the CH3CHC(C)O/Mo(321) adsorption system was studied in rev-vdW-DF2 (remark: this method missed its lab check), where its formation energy taking CH4(g), H2O(g) and H2(g) as reference states equals 2.16 eV.
low-density a-InGaZnO4 (5.24 g/cm³) with interstitial F (site occupied as fluoride at defect charge -1, In cations 2.20, 2.30 and 2.60 Å from F, electron chemical potential at the CBM, ½F2 reference state) was studied in DD-PBE0 (remark: a learned potential made the glass; not checked against measurements; one site in one model), where its charged-state formation energy (q = -1) equals -3.81 eV.
the Ru(10-11) surface with adsorbed Ru(acac)(CO)2 (acac: acetylacetonate) was studied in optB88-vdW//rev-vdW-DF2 (remark: the same calculation in rev-vdW-DF2 missed its lab check), where its formation energy referenced to solid Ru and gas-phase CH4, H2O and H2 equals 5.30 eV.
Within rev-vdW-DF2, atomic C adsorbed on Ir(211) (remark: this method missed its lab check) is found to have a formation energy ΔEf with respect to gaseous CH4 and H2 of 1.27 eV.
oxygen interstitial defect in amorphous In-Ga-Zn oxide of metal composition In:Ga:Zn = 3:1:1 (at a site where it rests at charge 0 as a peroxide ion, with O bonded to In at 2.16 Å, In at 2.26 Å, In at 2.42 Å, and O bonded to In at 2.23 Å, In at 2.30 Å, In at 2.35 Å, Fermi level at the conduction band minimum, against ½O2) was studied in r2SCAN meta-GGA (remark: a learned potential made the glass; not checked against measurements, and a related check on crystals missed; a single hole may be bound too weakly; one site in one model), where its charged-state formation energy (q = -1) equals 0.52 eV.
Rh(CH3C(O)CHC(CH2)O)(acac)2 adsorbed on Rh(111) precovered with 15.9 Si per nm² (1.57 nm² cell, acac: acetylacetonate) was studied in RPBE//rev-vdW-DF2 (remark: the same calculation in rev-vdW-DF2 missed its lab check on clean surfaces), where its formation energy referenced to solid Rh and gas-phase CH4, H2O and H2 equals 21.33 eV.
Within HISS, oxygen interstitial defect in amorphous In-Ga-Zn oxide of metal composition In:Ga:Zn = 3:2:1 (site hosting a peroxide anion at net defect charge 0, cation–O distances 1.86 Å (Ga) and 2.18 Å (In) for one atom, 2.16 Å (Ga) and 2.17 Å (In) for the other, electron chemical potential at the CBM, ½O2 reference state) (remark: a learned potential made the glass; not checked against measurements, and a related check on crystals missed; a single hole may be bound too weakly; one site in one model; includes a lasting rearrangement of the glass) is found to have a charged-state formation energy (q = -1) of -0.08 eV.
CH3CC on Al/Ni-terminated NiAl(110) with 12.8 preadsorbed Al atoms/nm² (surface cell area 0.94 nm²) was studied in r2SCAN+rVV10//rev-vdW-DF2 (remark: the same calculation in rev-vdW-DF2 missed its lab check on clean surfaces), where its formation energy ΔEf with respect to gaseous CH4 and H2 equals 4.31 eV and its coverage-induced change in adsorption energy from the clean surface (positive if weaker) equals 0.51 eV.